Simulation summary

compound & symmetry & method & resistivity at 300 K of a square wire 8 nm wide in r2SCAN [μΩ cm] \\
\hline
Hf4ZrC4 & C2/m & r2SCAN meta-GGA & 30.1 \\
Cu4Zn3Ga2 & P4/mmm & r2SCAN meta-GGA & 14.7 \\